Zn3IrLa2 (Cm, #8) was studied in r²SCAN, where its mean net atomic charge of La from Bader analysis equals 1.37 e, its mean net atomic charge of Ir from Bader analysis equals -1.61 e and its mean net atomic charge of Zn from Bader analysis equals -0.38 e.
C9H16B9NO (P-1) was studied in r2SCAN+rVV10, where its ⟨V_Bader⟩(C) equals 10.9 Å³, its ⟨V_Bader⟩(H) equals 8.4 Å³, its ⟨V_Bader⟩(B) equals 5.8 Å³, its ⟨V_Bader⟩(O) equals 14.2 Å³ and its ⟨V_Bader⟩(N) equals 15.2 Å³.